Calculated properties

* Sc2SnO5, film with its surfaces parallel to the (001) planes, about 10 Å thick, orientation given in the ordered crystal's axes, with selenium in place of the outermost oxygen: GGA-PBE ionization energy 5.40 eV
* α-cristobalite SiO2 [P41212], (001) surface, 5.3 Å film: r²SCAN ionization energy 7.91 eV [lab value: SiO2 (amorphous): ionisation energy = 9.4 eV]
* zinc-blende BP(110) surface [#216], 16.1 Å thick film: r2SCAN+rVV10 ionization energy 5.71 eV
* Ga2PAs [Pmc21], (110) surface, 3.4 Å film: HSE06@PBE ionization energy 5.89 eV
* monoclinic NbOI2 [#5], two-dimensional crystal, 2-layer stack: DFT-LDA (remark: doubtful) ionization energy 5.13 eV
* w-BN(11-20) surface, 7.7 Å thick film: GGA-PBE ionization energy 6.64 eV
* black As, two-dimensional crystal, 2-layer stack: r2SCAN+D4 ionization energy 4.63 eV
* corundum-type Ga2O3(10-11) surface, 4.1 Å thick film: GGA-PBE ionization energy 7.01 eV
* monoclinic ordered MgSe0.75Te0.25(010) surface [#8], 8.6 Å thick film: GGA-PBEsol ionization energy 6.08 eV
* HfZrO4 [P21], (100) surface, 15.1 Å film: HSE06@PBE ionization energy 8.42 eV
* trigonal Pb2SnSe3(11-20) surface [#164], 4.3 Å thick film: GGA-PBEsol ionization energy 4.63 eV
* GaSe, sheet: PBE0@PBE ionization energy 6.66 eV
* trigonal ZrSSe [#156], two-dimensional crystal, 2-layer stack: DFT-LDA (remark: doubtful) ionization energy 5.91 eV
* rhombohedral RbSbF6(11-20) surface [#148], 15.5 Å thick film: DFT-LDA ionization energy 9.96 eV
* ordered Cs0.5Rb0.5I, film with its surfaces parallel to the (11-20) planes, film thickness ~11 Å, {110}-oriented with respect to the parent cubic axes: DFT-LDA ionization energy 5.43 eV
* Bi2SSe2 [R-3m], sheet, 2 layers: r2SCAN+rVV10 ionization energy 5.82 eV
* ZrO2, (100) film, about 10 Å thick, with Se for the outermost O: TPSS ionization energy 5.76 eV
* SnPtTe4, film with its surfaces parallel to the (110) planes, film thickness ~11 Å, {100}-oriented with respect to the parent cubic axes: r²SCAN ionization energy 4.96 eV
* half-Heusler ZrPdSn(110) surface, 4.5 Å thick film: vdW-DF-cx ionization energy 4.10 eV
* vacancy-ordered double perovskite Rb2SnBr6 [Fm-3m], (111) surface, 6.4 Å film: DFT-LDA ionization energy 6.63 eV
* Sc4InN5 [I4/mmm], (110) surface, 4.5 Å film: GGA-PBE ionization energy 3.72 eV
* monoclinic GeSiN2O(001) surface [#4], 9.6 Å thick film: r2SCAN+D3(BJ)-ATM ionization energy 6.68 eV
* trigonal GaAl2PAs2(11-20) surface [#156], 5.9 Å thick film: HSE06@PBE ionization energy 5.76 eV
* rhombohedral ordered GaP0.2As0.8(11-20) surface [#160], 4.0 Å thick film: GGA-PBEsol ionization energy 5.29 eV